Compound; Space group; System; Functional; Density of states within about 0.2 eV of the Fermi level [states/eV per atom]
TaCo4Al5 (1 1 0); P4/mmm; 4.0 Å thick; mBEEF; 0.754